| Crystal | Method | Remark | Result |
|---|---|---|---|
| amorphous silicon boron sodium oxide (Si0.6B0.23Na0.17O1.63) | r2SCAN with HSE06's shift | a learned potential made the glass | theoretical Tauc-plot optical bandgap 6.96 eV; RI at 633 nm 1.481 |
| amorphous Y61Al39 oxide | r2SCAN with HSE06's shift | a learned potential made the glass | theoretical Tauc-plot optical bandgap 5.47 eV; RI at 633 nm 1.884 |
| amorphous tantalum titanium hafnium oxide (Ta0.54Ti0.36Hf0.1O2.27) | r2SCAN with HSE06's shift | a learned potential made the glass | theoretical Tauc-plot optical bandgap 4.39 eV; RI at 633 nm 2.204 |
| amorphous BSiON (21.9 at.% B, 19.5 at.% Si, 32.2 at.% O and 26.4 at.% N) | r2SCAN with HSE06's shift | a learned potential made the glass | theoretical Tauc-plot optical bandgap 5.00 eV; RI at 633 nm 1.686 |
| amorphous zirconium scandium tantalum magnesium oxide (Zr0.45Sc0.29Ta0.19Mg0.07O1.88) | r2SCAN with HSE06's shift | a learned potential made the glass | theoretical Tauc-plot optical bandgap 5.02 eV; RI at 633 nm 2.135 |
| amorphous titanium tantalum niobium oxide (Ti0.61Ta0.33Nb0.06O2.195) | r2SCAN with HSE06's shift | a learned potential made the glass | theoretical Tauc-plot optical bandgap 4.15 eV; RI at 633 nm 2.284 |
| amorphous silicon lithium boron oxide (Si0.81Li0.12B0.07O1.785) | r2SCAN with HSE06's shift | a learned potential made the glass | theoretical Tauc-plot optical bandgap 7.46 eV; RI at 633 nm 1.485 |
| amorphous hafnium aluminum magnesium oxide (Hf0.71Al0.22Mg0.07O1.82) | r2SCAN with HSE06's shift | a learned potential made the glass | theoretical Tauc-plot optical bandgap 5.71 eV; RI at 633 nm 1.991 |
| amorphous Si48Al29P23 oxide | r2SCAN with HSE06's shift | a learned potential made the glass | theoretical Tauc-plot optical bandgap 7.24 eV; RI at 633 nm 1.484 |
| amorphous As50Ge10Se40 | r2SCAN with HSE06's shift | a learned potential made the glass; this method failed a lab check: Tauc gap, between like materials | theoretical Tauc-plot optical bandgap 1.27 eV |
| amorphous Si64B24Al7Mg5 oxide | r2SCAN with HSE06's shift | a learned potential made the glass | theoretical Tauc-plot optical bandgap 7.54 eV; RI at 633 nm 1.484 |
| amorphous silicon barium oxide (Si0.9Ba0.1O1.9) | r2SCAN with HSE06's shift | a learned potential made the glass | theoretical Tauc-plot optical bandgap 6.75 eV; RI at 633 nm 1.511 |
| amorphous Zr58Hf27La15 oxide | r2SCAN with HSE06's shift | a learned potential made the glass | theoretical Tauc-plot optical bandgap 5.20 eV; RI at 633 nm 2.145 |
| amorphous aluminum silicon magnesium oxide (Al0.53Si0.35Mg0.12O1.615) | r2SCAN with HSE06's shift | a learned potential made the glass | theoretical Tauc-plot optical bandgap 6.00 eV; RI at 633 nm 1.604 |
| amorphous Ge39Ba37Si24 oxide | r2SCAN with HSE06's shift | a learned potential made the glass | theoretical Tauc-plot optical bandgap 5.01 eV; RI at 633 nm 1.716 |
| amorphous SiBSrON (33.6 at.% Si, 3.7 at.% B, 3.7 at.% Sr, 24.2 at.% O and 34.8 at.% N) | r2SCAN with HSE06's shift | a learned potential made the glass | theoretical Tauc-plot optical bandgap 4.88 eV; RI at 633 nm 1.833 |
| amorphous As31Ge31S38 | r2SCAN with HSE06's shift | a learned potential made the glass; this method failed a lab check: Tauc gap, between like materials | theoretical Tauc-plot optical bandgap 1.22 eV |
| amorphous HfAlLaON (28.4 at.% Hf, 6.7 at.% Al, 2.2 at.% La, 47.6 at.% O and 15 at.% N) | r2SCAN with HSE06's shift | a learned potential made the glass | theoretical Tauc-plot optical bandgap 3.98 eV; RI at 633 nm 2.194 |
| amorphous La73Al20Hf7 oxide | r2SCAN with HSE06's shift | a learned potential made the glass | theoretical Tauc-plot optical bandgap 5.28 eV; RI at 633 nm 2.011 |
| amorphous Al₀.₅₂Si₀.₃₇K₀.₁₁Ox | r2SCAN with HSE06's shift | a learned potential made the glass | theoretical Tauc-plot optical bandgap 6.08 eV; RI at 633 nm 1.544 |
| amorphous Sr50Zr50 oxide | r2SCAN with HSE06's shift | a learned potential made the glass | theoretical Tauc-plot optical bandgap 5.25 eV; RI at 633 nm 1.940 |
| amorphous Hf62Zr38 oxynitride with 8% N | r2SCAN with HSE06's shift | a learned potential made the glass | theoretical Tauc-plot optical bandgap 4.37 eV; RI at 633 nm 2.207 |
| amorphous Se-Ge-Te (17 at.% Ge and 11 at.% Te, balance Se) | r2SCAN with HSE06's shift | a learned potential made the glass; this method failed a lab check: Tauc gap, between like materials | theoretical Tauc-plot optical bandgap 1.44 eV |
| amorphous hafnium tantalum aluminum silicon oxide (Hf0.66Ta0.16Al0.1Si0.08O2.03) | r2SCAN with HSE06's shift | a learned potential made the glass | theoretical Tauc-plot optical bandgap 5.11 eV; RI at 633 nm 2.007 |